DFT results

## metallic rhodium (Rh) (No. 225), large island of monatomic height on the (100) surface, no reconstruction, equilibrium shape at 0 K from the energies of steps running along [010] and [011]
PBEsol results
remark: the same calculation in r2SCAN+rVV10 missed its lab check
island width ratio w<sub>max</sub>/w<sub>min</sub>: 1.41
total length of steps along [010], normalized to the island perimeter: 0.0 %
total length of steps along [011], normalized to the island perimeter: 100 %

## copper (Cu) (No. 225), large island of monatomic height on the (100) surface, no reconstruction, equilibrium shape at 0 K from the energies of steps running along [010] and [011]
RPBE on rescaled PBEsol geometries results
remark: the same calculation in r2SCAN+rVV10 missed its lab check
island width ratio w<sub>max</sub>/w<sub>min</sub>: 1.36
total length of steps along [010], normalized to the island perimeter: 5 %
total length of steps along [011], normalized to the island perimeter: 95 %